Calculated properties

zircon-type ZrSiO4, point defect N_O, total magnetic moment 1 μB for q = +4 and 2 μB for q = +3 by r2SCAN (remark: it has rearranged away from the named sites; the same atoms are lower as another defect; one charge is never the lowest (negative U); one vibration describes it poorly; such values missed their lab check) → effective harmonic phonon energy of the q = +4 potential energy curve in the +4/+3 configuration coordinate diagram 66 meV, Huang–Rhys factor for lattice relaxation after the charge-state change +4 → +3, evaluated in charge state +3 3.8, effective harmonic phonon energy of the q = +3 potential energy curve in the +4/+3 configuration coordinate diagram 57 meV, PL FWHM (0 K, electron capture, initial charge +4) 0.41 eV
zincblende indium(III) phosphide, point defect Na_In, total magnetic moment 1 μB for q = -1 and 0 μB for q = -2 by DD-r2SCAN (remark: such values missed their lab check) → effective harmonic phonon energy of the q = -1 potential energy curve in the -1/-2 configuration coordinate diagram 12 meV, Franck–Condon energy E_FC in final charge state -2, from the ground-state geometry of initial charge state -1 0.31 eV, Huang–Rhys factor for lattice relaxation after the charge-state change -1 → -2, evaluated in charge state -2 22, effective harmonic phonon energy of the q = -2 potential energy curve in the -1/-2 configuration coordinate diagram 13 meV, PL FWHM (0 K, electron capture, initial charge -1) 0.16 eV
monoclinic ZrO2 (space group P21/c), Sr on Zr's site, net spin 2 μB at charge +2 and 1 μB at charge +1, in a metastable form at charge +1 by HISS (remark: the same atoms are lower as another defect; such values missed their lab check) → effective harmonic phonon energy of the q = +2 potential energy curve in the +2/+1 configuration coordinate diagram 34 meV, Franck–Condon energy E_FC in final charge state +1, from the ground-state geometry of initial charge state +2 1.50 eV, Huang–Rhys factor for lattice relaxation after the charge-state change +2 → +1, evaluated in charge state +1 37, effective harmonic phonon energy of the q = +1 potential energy curve in the +2/+1 configuration coordinate diagram 37 meV, PL FWHM (0 K, electron capture, initial charge +2) 0.60 eV
hexagonal lanthanum(III) oxide (space group P-3m1), point defect Ni_La, total magnetic moment 4 μB for q = +1 and 3 μB for q = 0 by r2SCAN (remark: the same atoms are lower as another defect; such values missed their lab check) → effective harmonic phonon energy of the q = +1 potential energy curve in the +1/0 configuration coordinate diagram 22 meV, Franck–Condon energy E_FC in final charge state 0, from the ground-state geometry of initial charge state +1 0.65 eV, Huang–Rhys factor for lattice relaxation after the charge-state change +1 → 0, evaluated in charge state 0 17, effective harmonic phonon energy of the q = 0 potential energy curve in the +1/0 configuration coordinate diagram 28 meV, PL FWHM (0 K, electron capture, initial charge +1) 0.42 eV
diamond cubic silicon, point defect O_Si, total magnetic moment 1 μB for q = +1 and 0 μB for q = 0 by HSE06 (remark: it has rearranged away from the named sites; a lower electronic state was found; one vibration describes it poorly; such values missed their lab check) → effective harmonic phonon energy of the q = +1 potential energy curve in the +1/0 configuration coordinate diagram 16 meV, Huang–Rhys factor for lattice relaxation after the charge-state change +1 → 0, evaluated in charge state 0 27, effective harmonic phonon energy of the q = 0 potential energy curve in the +1/0 configuration coordinate diagram 13 meV, PL FWHM (0 K, electron capture, initial charge +1) 0.10 eV
α-Al2O3 (space group R-3c), Mg on Al's site next to interstitial H, net spin 1 μB at charge +1 and 0 μB at charge 0, in a metastable form at charge +1 by HSE06 (remark: one charge is never the lowest (negative U); such values missed their lab check) → effective harmonic phonon energy of the q = +1 potential energy curve in the +1/0 configuration coordinate diagram 48 meV, Franck–Condon energy E_FC in final charge state 0, from the ground-state geometry of initial charge state +1 1.65 eV, Huang–Rhys factor for lattice relaxation after the charge-state change +1 → 0, evaluated in charge state 0 25, effective harmonic phonon energy of the q = 0 potential energy curve in the +1/0 configuration coordinate diagram 59 meV, PL FWHM (0 K, electron capture, initial charge +1) 0.80 eV
3C-SiC (space group F-43m), B on Si's site, net spin 1 μB at charge 0 and 0 μB at charge -1 by HSE06 (remark: such values missed their lab check) → effective harmonic phonon energy of the q = 0 potential energy curve in the 0/-1 configuration coordinate diagram 43 meV, Franck–Condon energy E_FC in final charge state -1, from the ground-state geometry of initial charge state 0 1.19 eV, Huang–Rhys factor for lattice relaxation after the charge-state change 0 → -1, evaluated in charge state -1 15, effective harmonic phonon energy of the q = -1 potential energy curve in the 0/-1 configuration coordinate diagram 77 meV
zinc-blende GaAs (space group F-43m), Se on As's site next to a vacancy of As, net spin 0 μB at charge 0 and 1 μB at charge -1 by DD-r2SCAN (remark: one charge is never the lowest (negative U); the same atoms are lower as another defect; it has rearranged away from the named sites; one vibration describes it poorly; such values missed their lab check) → effective harmonic phonon energy of the q = 0 potential energy curve in the 0/-1 configuration coordinate diagram 11 meV, Huang–Rhys factor for lattice relaxation after the charge-state change 0 → -1, evaluated in charge state -1 87, effective harmonic phonon energy of the q = -1 potential energy curve in the 0/-1 configuration coordinate diagram 10 meV